DFT results

Q: What does DFT (r2SCAN) give for the (001) surface plane of SmMg2H7 (P41212) (terminated by H over a half layer of H, Mg and SmH3)?
A: The surface energy σ is 0.66 J/m2.

Q: What does DFT (r2SCAN) give for the (01-12) surface plane of Sc4PdPt2 (R-3m) (terminated by a half layer of Pd over 2 Sc)?
A: The surface energy σ is 1.30 J/m2.

Q: What does DFT (r2SCAN) give for the (010) surface plane of BaZr2F10 (C2/c) (terminated by 2 F over BaF2)?
A: The surface energy σ is 0.36 J/m2.

Task: estimate the DFT (r2SCAN) result for the (010) surface plane of monoclinic Ga2Se3 (terminated by a half layer of Ga2Se2 over GaSe).
Answer: surface energy σ 0.46 J/m2

Task: estimate the DFT (r2SCAN) result for the (110) surface plane of GaPO4 (C2221) (terminated by GaO over O).
Answer: surface energy σ 0.97 J/m2

Q: What does DFT (r2SCAN) give for the (11-26) surface plane of rhombohedral Cr2Se3 (terminated by 3 Se over Cr)?
A: The surface energy σ is 0.62 J/m2.

Task: estimate the DFT (r2SCAN) result for the (102) surface of BiCuOSe (P4/nmm) (ending in CuO over Se).
Answer: surface energy σ 0.46 J/m2

Q: What does DFT (r2SCAN) give for the (0001) surface plane of ZnRhF6 (R-3) (terminated by a half layer of Zn over 3 F)?
A: The surface energy σ is 0.47 J/m2.

Q: What does r²SCAN+U give for the (100) surface plane of IrV3O9 (C2/c) (terminated by a half layer of Ir over O)?
A: The surface energy σ is 0.90 J/m2.

Task: estimate the DFT (r2SCAN) result for the (001) surface plane of Rb2Zn3S4 (Ibam) (terminated by a half layer of Rb over 2 S).
Answer: surface energy σ 0.31 J/m2

Task: estimate the r²SCAN+rVV10 result for the (20-1) surface plane of MnTe2S6 (C2/m) (terminated by 2 S over S).
Answer: surface energy σ 0.15 J/m2

Q: What does DFT (r2SCAN) give for the (10-1) surface plane of Sr2YbSbO6 (P21/c) (terminated by O over O and O)?
A: The surface energy σ is 1.39 J/m2.

Task: estimate the r²SCAN+rVV10 result for the (01-2) surface plane of GeVTe3 (P-1) (terminated by Te over Ge).
Answer: surface energy σ 0.40 J/m2

Q: What does DFT (r2SCAN) give for the (211) surface plane of KO3 (I4/mcm) (terminated by O over 2 K)?
A: The surface energy σ is 0.20 J/m2.

Task: estimate the r²SCAN+U result for the (100) surface plane of In2VO5 (Pna21) (terminated by 2 O over InV).
Answer: surface energy σ 1.19 J/m2

Task: estimate the r²SCAN+U+rVV10 result for the (100) surface plane of MnInF3 (P-1) (terminated by In over F).
Answer: surface energy σ 0.28 J/m2